First-principles data

According to GGA-PBEsol, Fe_Cu (next to 8 Cu and 4 Rh) in tetragonal intermetallic RhNiCu6 in P4/mmm (substitution level 1/24) has a density of states within about 0.4 eV of the Fermi level of 0.748 states/eV per atom, a spin polarisation near the Fermi level of -5.96 %, a net spin moment of the cell of 4.298 μB and a largest spin moment on one atom of 2.948 μB.
At the HSE level, orthorhombic strontium selenate(001) surface in Cmcm (11.3 Å thick film) shows a mean distance to the nearest neighbour of 1.777 Å, a distance between the film's outermost nuclei of 10.15 Å and a shortest distance between two atoms of 1.623 Å.
According to DFT-LDA, v_Br^× (2-fold site) in triclinic calcium thallium bromide CaTl2Br4 in P-1 (simulation box of 35 atoms) (remark: doubtful: a missing or small moment may come from starting with too little spin, or none) has a calculated widest gap near the Fermi level of 2.655 eV and a calculated gap between filled and empty levels of 0.000 eV.
At the HSE level, tetragonal intermetallic Fe2PtPdNi2(101) surface in P4/mmm (5.1 Å thick film) shows a net magnetic moment of 1.54 μB per atom.
According to MACE-MPA-0 (machine-learned potential), CsKMnCl4Br2 in I-4m2 has a shear modulus (Hill average) of 5.25 GPa, a Young's modulus (Hill average) of 13.04 GPa, a highest zone-centre vibration of the computed cell of 317.9 cm⁻¹, an energy of mixing from K2MnCl4Br2 and Cs2MnCl4Br2 in the I4/mmm structure of 7.722 meV/atom, a Poisson's ratio (Hill average) of 0.242 and a longitudinal speed of sound in a polycrystal of 2.241 km/s.
At the r²SCAN level, orthorhombic barium calcium zinc arsenide BaCaZnAs2(010) surface in Cmc2_1 (8.5 Å thick film) shows an electron affinity of 1.53 eV.
At the GGA-PBEsol level, tetragonal yttrium manganese germanide YMnGe(001) surface in P4/nmm (14.3 Å thick film) shows a mean distance to the nearest neighbour of 2.613 Å, a distance between the film's outermost nuclei of 11.69 Å and a shortest distance between two atoms of 2.471 Å.
According to r²SCAN, Ge_Cu (site 1 of 2) in kesterite CZTSe in I-4 (substitution level 1/8) has a lattice constant a of 5.770 Å, a lattice constant c of 11.51 Å, a mean distance from the doped site to its 4 nearest neighbours of 2.698 Å and a change in volume per atom of 3.622 %.